crystal  symmetry  method  result
Na5CuO2(OH)2  Pnma  HSE06  calculated minimum direct energy gap 3.33 eV; calculated band gap including spin-orbit coupling 3.31 eV
Sr₆La₃Cu₃Ti₃O₂₀  Cm, No. 8  HSE06  calculated minimum direct energy gap 1.74 eV
CdHF₃  P2₁/c, No. 14  r2SCAN  calculated minimum direct energy gap 4.71 eV
LiSr₂C₃H  P4/mbm, No. 127  r2SCAN  calculated minimum direct energy gap 1.98 eV
C12H11N5O2S  P-1  r2SCAN+rVV10  calculated minimum direct energy gap 2.98 eV
SrMnSi₄O₁₀  P4/ncc, No. 130  r2SCAN+U  calculated minimum direct energy gap 2.67 eV
Rb₂PuS₃  C2/m, No. 12  HSE06  calculated minimum direct energy gap 1.72 eV
MgTiN₂  I4₁/amd, No. 141  GW (G0W0 from HSE06)  calculated minimum direct energy gap 0.94 eV; quasiparticle residue at the top of the valence band 0.77; Z_CBM 0.78
CaLaAsSe  R3m, No. 160  HSE06  calculated minimum direct energy gap 1.79 eV; calculated band gap including spin-orbit coupling 1.20 eV
Ac₃NpO₇  Cmcm, No. 63  r2SCAN  calculated minimum direct energy gap 1.07 eV; calculated band gap including spin-orbit coupling 1.01 eV
TlBeBr3  C2/m  HSE06  calculated minimum direct energy gap 4.46 eV; calculated band gap including spin-orbit coupling 4.06 eV; calculated direct band gap with SOC 4.11 eV
C₁₀H₁₀Cl₂N₂O  P1̄, No. 2  HSE06  calculated minimum direct energy gap 4.76 eV; calculated band gap including spin-orbit coupling 4.76 eV
Ba₂Ag₂NpS₅  C2/m, No. 12  HSE06  calculated minimum direct energy gap 2.06 eV
Ti(SeO₃)₂  P2₁/c, No. 14  GW (G0W0 from r2SCAN)  calculated minimum direct energy gap 4.66 eV; quasiparticle residue at the top of the valence band 0.74; Z_CBM 0.73; calculated band gap including spin-orbit coupling 4.59 eV; calculated direct band gap with SOC 4.66 eV
TiVMo2O6  R3  HSE06  calculated minimum direct energy gap 2.12 eV
NiP₅O₁₄  P2₁/c, No. 14  r2SCAN+U  calculated minimum direct energy gap 0.35 eV